DFT results

## InB$_{2}$N$_{3}$ (Cmc2$_{1}$), ε$_{biax}$ = -0.75% in the (100) plane
r2SCAN meta-GGA results
mean atomic volume: 8.2 A^3/atom

## Hf$_{2}$VN$_{3}$ (P$\bar{3}$m1), ε$_{biax}$ = -1.2% in the (11$\bar{2}$0) plane
MACE-MPA-0 (machine-learned potential) results
mean atomic volume: 10.6 A^3/atom

## Na$_{6}$PBi (P$\bar{6}$m2), ε$_{biax}$ = +0.75% in the (0001) plane
DFT (PBEsol) results
mean atomic volume: 27.1 A^3/atom

## Sc$_{2}$AlGaN$_{4}$ (Pm)
SevenNet-l3i5 (machine-learned potential) results
mean atomic volume: 12.8 A^3/atom